* Zn<sub>2</sub>SnO<sub>4</sub> (P<sub>4122</sub>) with a 3.12% Zr fraction on the Zn sublattice (7.7×10²⁰ cm⁻³), neutral dopants in a periodic cell, adjacent to 6 O, pure-host r2SCAN lattice, point group 2 at the site: DFT (r2SCAN) (remark: not checked against measurements; another form is close in energy, and other methods may prefer it) average Zr nearest-neighbor distance 2.110 Å, length of the shortest bond to zirconium 2.020 Å, longest bond length around Zr 2.215 Å, off-centre displacement of zirconium 0.11 Å, average bond length of the replaced host atom before doping 2.123 Å, mean Δa/a<sub>0</sub> (free cell) 0.474 %